intermetallic Hf12Os9Au5 (space group Cmmm) by r2SCAN meta-GGA → magnetic moment 0.00 μB per atom
LuScO3 (space group P-1) by HSE06 hybrid DFT → calculated band gap 6.16 eV
Li2MoN2 (lithium molybdenum nitride) (space group P63/mmc) by r2SCANh → volume 8.6 Å³ per atom
ordered Sn0.75Ge0.25O2 (space group Cmmm) by an optimally tuned hybrid (PBE-based, with a spin-orbit correction) → calculated excess of the least direct gap over the band gap, by the optimally tuned hybrid 0.00 eV
Si7O4N6 (space group Cmc21) by r2SCAN meta-GGA → density 2.72 g/cm³, cohesive energy 6.09 eV/atom
Zr15WO9N16 (space group R3) by r2SCAN meta-GGA → magnetic moment 0.00 μB per atom
BiSbO3 (space group Pnma) by r2SCAN+rVV10 → shear modulus 18 GPa, Young's modulus 46 GPa
Lu2TeSIBr (space group P21/m), substitutional phosphorus on the sulfur site by the study of a defect (r2SCAN+rVV10, against HSE06's band edges, with one trapped carrier's self-interaction removed) → defect's formation energy in mid-gap, under the growth that favours it 0.86 eV